Computed values

- Ni segregated at the Σ5 (210)[001] symmetric tilt grain boundary in fcc Al, areal solute density 1/0.89 nm⁻²: RPBE (remark: the same calculation in r2SCAN missed its lab check; may depend on the cell's size) segregation energy from a substitutional site in bulk Al (negative if bound) (most stable site) -0.85 eV